{"formula": "cubic ordered In0.25Al0.75P", "sg": "P-43m, no. 215", "case": "Hf atom occupying an Al lattice site, chemically ordered alloy", "xc": "r²SCAN", "Bader charge of the Hf atom (defect charge +1) [e]": 1.95}
{"formula": "alpha-gallium nitride", "case": "B–Mn complex (B_Ga–Mn_Ga), charge +1, C1 symmetry, local vibrational mode: the 2nd highest of 10", "xc": "PBEsol at r2SCAN's lattice", "remark": "may lie within the host's longitudinal optical band", "harmonic wavenumber [cm-1]": 742}
{"formula": "dissociation of adsorbed SiH3Cl into adsorbed SiH3 and adsorbed Cl on the Si-terminated (111) surface of CoSi2 precovered with 4.0 cyclopentadienyl (Cp) per nm²", "case": "simulation cell of 1.49 nm² in the surface plane", "xc": "harmonic transition-state theory on RPBE//rev-vdW-DF2", "remark": "the layer has a lower arrangement that the search missed; a structure isn't fully relaxed; a lower path, on which other bonds change too, may exist; the barrier may be too low, as DFT didn't follow the whole path", "log10 of the reaction probability per collision from the gas (300 °C, if the layer doesn't block it)": -21.8}
{"formula": "aqueous conversion of [Ge(C2H4O2)(OH)(H2O)]⁺ (distorted trigonal pyramidal, singlet, ligand bound by 1 carboxyl O, protonated at carboxyl O) to [Ge(C2H4O2)(OH)(H2O)2]⁺ (seesaw, singlet, ligand bound by 1 carboxyl O, protonated at carboxyl O)", "case": "balanced by liquid water; ligand, in any protonation state: acetate", "xc": "ωB97M-V/SMD//B3LYP-D4 with no outer waters", "remark": "not checked against measurements", "standard Gibbs energy change at 25 °C [kJ/mol]": 12.2}
{"formula": "Al3Ti", "sg": "I4/mmm", "case": "free-standing 1.13 nm thick (101) film, D022 structure, 13 atomic layers, both faces Al-terminated and cut 0.87 Å above the next Al layer", "xc": "RPBE on rescaled r2SCAN geometries", "density of states at the Fermi level [states/(eV atom)]": 0.406}
{"formula": "amorphous Zr2Al2O7 network", "case": "reaction Al-O + H2 → Al-H + H-O of one molecule with one Al-O bond, lowest value found among bonds of this type", "xc": "r2SCAN+rVV10", "remark": "barely checked against measurements; a learned potential made the glass; probably about 0.2 eV too low, to judge by coupled cluster on molecules; the search is unsure in glasses with a metal", "transition-state energy (relative to the free gas and the empty glass) [eV]": 1.26}
{"formula": "m-hafnium oxide", "case": "Cd atom occupying a Hf lattice site, in the q = 0 charge state", "xc": "r²SCAN", "remark": "such values missed their lab check", "initial-state O 1s binding-energy shift from the perfect crystal (one atom 2.1 Å from the defect's centre) [eV]": -0.15, "initial-state O 1s binding-energy shift from the perfect crystal (one atom 2.2 Å from the defect's centre, the lower in value of 2 sorts there) [eV]": -0.45, "initial-state O 1s binding-energy shift from the perfect crystal (one atom 2.2 Å from the defect's centre, the higher in value of 2 sorts there) [eV]": -0.38, "initial-state O 1s binding-energy shift from the perfect crystal (one atom 2.3 Å from the defect's centre, the lower in value of 2 sorts there) [eV]": -0.28, "initial-state O 1s binding-energy shift from the perfect crystal (one atom 2.3 Å from the defect's centre, the higher in value of 2 sorts there) [eV]": -0.11, "initial-state O 1s binding-energy shift from the perfect crystal (one atom 2.4 Å from the defect's centre) [eV]": -0.53}
{"formula": "oxidative attack of ClO⁻ on the Si–Si bond of the Si(SiH3)(OH)2–SiH3 cluster model of Si in water", "case": "explicit solvation by 3 extra H2O, etchant conc. 1 M, nonconcerted oxidation, alternate mechanism to the lowest found", "xc": "LC-ωPBE-D3(BJ)/SMD//B3LYP-D4", "remark": "this method missed its lab check; only the oxidant's O transfer was searched, and its Cl transfer may be much faster", "Gibbs energy barrier at 25 °C (largest rise from the reactants or any minimum reached first) [kJ/mol]": 64.1}
{"formula": "w-aluminum nitride", "case": "Be–Ti complex (Be_Al–Ti_Al), charge +1, spin 1/2, about Cs symmetry, nucleus: Al with 4 N at 1.87 to 1.90 Å, 1.89 Å from the atom with the most spin, mean of 2 alike", "xc": "r2SCAN on HSE06 geometries", "remark": "the isotropic part lacks core polarization", "isotropic ²⁷Al hyperfine coupling a [MHz]": -27.3, "axial ²⁷Al hyperfine coupling b (A∥ = a + 2b) [MHz]": 0.79}
{"formula": "α-cristobalite SiO2(101) surface with 4.9 single silanol groups per nm²", "case": "band of the bend of CH bonded to two C and Hf (the 4th highest in wavenumber of 4 such; 4 modes per cell) at the reacting site after the step O-H* + Hf(MeCp)2Me(OMe) → O-Hf(MeCp)2Me* + MeOH, lateral cell size 1.6 nm²", "xc": "rev-vdW-DF2", "remark": "such values missed their lab check in r2SCAN+rVV10; the product may have lower forms", "harmonic wavenumber (intensity-weighted mean) [cm-1]": 787}
{"formula": "lattice diffusion of Nb in Ru", "xc": "GGA-PBEsol", "remark": "the same calculation in r2SCAN missed its lab check", "migration barrier of the pair of substitutional Nb and a vacancy on Ru sites [eV]": 2.44}
{"formula": "Ge(100)(2×1) with two H atoms per dimer (one on each Ge)", "case": "etch step (*Ge)2Ge(OH)2 + HF(g) → (*Ge)GeF(OH)2 + *GeH (HF breaking the Ge-Ge back bond; once the site has reacted with 1 H2O), periodic slab with a lateral area of 1.28 nm²", "xc": "r2SCAN+rVV10", "length of the new Ge-F bond in the product [Å]": 1.78, "length of the new Ge-H bond in the product [Å]": 1.54}